CdZn2S3 (Fdd2) by r²SCANh, of the electrons alone, at long wavelengths => linear birefringence 0.008, index of refraction 2.284
KReO4 (I41/a) by HSE06, of the electrons alone, at long wavelengths => linear birefringence 0.031, index of refraction 1.572; vs lab value: refractive index 1.643 (tetragonal, at 589 nm)
orthorhombic K2CuNbSe4 (Fddd) by HSEsol, of the electrons alone, at long wavelengths => linear birefringence 0.341, index of refraction 2.180
orthorhombic CaGa2O4 (Pna2_1) by r²SCANh, of the electrons alone, at long wavelengths => linear birefringence 0.041, index of refraction 1.777; vs lab value: CaGa2O4 (phase not stated): refractive index 1.778 (at 589 nm, greatest principal value)
rhombohedral CsErSe2 (R-3m) by HSEsol, of the electrons alone, at long wavelengths => linear birefringence 0.151, index of refraction 2.256
trigonal Tl4V2O7 (P-3m1) by HSE06, of the electrons alone, at long wavelengths => linear birefringence 0.148, index of refraction 2.129
monoclinic Rb3GaO3 (C2/m) by r²SCANh, of the electrons alone, at long wavelengths => linear birefringence 0.058, index of refraction 1.677
orthorhombic MoO3 (Pbcn) by HSE06, of the electrons alone, at long wavelengths => linear birefringence 0.412, index of refraction 2.148; vs lab value: MoO3 (Pnma): refractive index 2.3
orthorhombic ScInS3 (Cmc2_1) by r²SCAN, of the electrons alone, at long wavelengths => linear birefringence 0.392, index of refraction 2.487
cubic ordered Mg0.75Zn0.25Te (P-43m) by r²SCAN, of the electrons alone, at long wavelengths => linear birefringence 0.000, index of refraction 2.361
rhombohedral Ba2SbCl (R-3m) by HSEsol, of the electrons alone, at long wavelengths => linear birefringence 0.257, index of refraction 2.418
monoclinic ordered ZnSnAs0.5P1.5 (C2) by r²SCANh, of the electrons alone, at long wavelengths => linear birefringence 0.031, index of refraction 3.195
orthorhombic KCaV2F9 (C222_1) by PBEsol+U, on the structure from r²SCAN+U, of the electrons alone, at long wavelengths => linear birefringence 0.020, index of refraction 1.561
monoclinic ordered AgIn0.5Ga0.5O2 (C2/m) by r²SCANh, of the electrons alone, at long wavelengths => linear birefringence 0.088, index of refraction 2.235
orthorhombic FeGaO3 by HSE06, on the structure from r²SCAN+U, of the electrons alone, at long wavelengths => linear birefringence 0.070, index of refraction 2.147
tetragonal MgGa2Te4 (I-4) by HSEsol, of the electrons alone, at long wavelengths => linear birefringence 0.064, index of refraction 2.739